Calculated properties

Compound & Symmetry & System & Method & Remark & Formation energy [eV/atom] \\
\hline
Hf$_{4}$CN & Cmmm, No. 65 & - & DFT (LDA) & - & -1.2 \\
Li3GaAlInO6 & Cm & - & DFT-PBEsol & - & -2.2 \\
palladium nickel germanide (PdNiGe$_{2}$) & Pmn2$_{1}$, No. 31 & - & DFT-PBE & - & -0.3 \\
W$_{3}$MoS$_{4}$TeSe$_{3}$ & Pm, No. 6 & - & r²SCAN+D3(BJ) & - & -0.7 \\
NbSn$_{2}$S$_{4}$Se$_{2}$ & Cm, No. 8 & - & PBE+D3(BJ) & - & -0.6 \\
TiGeSi & C2/c, No. 15 & - & DFT-PBEsol & - & -0.6 \\
Al$_{4}$N$_{3}$F$_{3}$ & C2, No. 5 & - & PET-MAD-S 1.6+D3(BJ) (machine-learned potential) & - & -2.2 \\
intermetallic RuIr & P$\bar{6}$m2, No. 187 & - & DFT (LDA) & doubtful: it includes the strain energy of another functional's geometry & 0.0 \\
hafnium titanium oxide (Hf$_{3}$TiO$_{8}$) & I$\bar{4}$2m, No. 121 & - & DFT-PBE & - & -3.4 \\
Ga$_{4}$Se$_{3}$S & Cm, No. 8 & - & DFT (LDA) & - & -0.6 \\
TiRuO4 & Cmmm & - & DFT-PBEsol & doubtful: it includes the strain energy of another functional's geometry & -2.1 \\
Bi$_{2}$InSbTe$_{6}$ & Pm, No. 6 & two-dimensional (2D) nanosheet, 1 layer & r²SCAN+D3(BJ) & - & -0.2 \\